crystal & space group & functional & result & observed \\
\hline
HgGa2P3H3Te & Cmc2_1 & HSEsol & clamped-ion dielectric permittivity ε(∞) 7.20; lowest Γ-point optical vibrational wavenumber 36 cm⁻¹; maximum zone-center phonon frequency with LO-TO splitting 2415 cm⁻¹ & - \\
Ca7(CN2)3F8 & P2_1/m & r²SCANh & clamped-ion dielectric permittivity ε(∞) 2.62; lowest Γ-point optical vibrational wavenumber 18 cm⁻¹; maximum zone-center phonon frequency with LO-TO splitting 2198 cm⁻¹ & - \\
NaSbSe2 & Fd-3m & r2SCAN meta-GGA & clamped-ion dielectric permittivity ε(∞) 10.61; lowest Γ-point optical vibrational wavenumber -23 cm⁻¹; maximum zone-center phonon frequency with LO-TO splitting 200 cm⁻¹ & - \\
ZnTaNbO6 & P1 & HSE06 hybrid DFT & clamped-ion dielectric permittivity ε(∞) 3.89; lowest Γ-point optical vibrational wavenumber 99 cm⁻¹; maximum zone-center phonon frequency with LO-TO splitting 849 cm⁻¹ & - \\
Gd2O3 & C2/m & HSE06, on the structure from r²SCAN & clamped-ion dielectric permittivity ε(∞) 4.09 & Gd2O3 (phase not stated): electronic permittivity = 4.4 (from n squared) \\
TiW2O8 & Cm & r²SCAN+U & clamped-ion dielectric permittivity ε(∞) 4.91; lowest optic-mode frequency ω_opt,min -67 cm⁻¹; maximum zone-center phonon frequency with LO-TO splitting 1016 cm⁻¹; largest principal refractive index 2.26; maximum principal-axis Born charge Z* for W 10.59 e & - \\
TiTaO3N & P2_1 & r²SCANh & clamped-ion dielectric permittivity ε(∞) 6.77; lowest Γ-point optical vibrational wavenumber 121 cm⁻¹; maximum zone-center phonon frequency with LO-TO splitting 982 cm⁻¹ & - \\
Ca3CdO4 & Pm-3m & r2SCAN meta-GGA & clamped-ion dielectric permittivity ε(∞) 4.06; lowest Γ-point optical vibrational wavenumber 130 cm⁻¹; maximum zone-center phonon frequency with LO-TO splitting 539 cm⁻¹ & - \\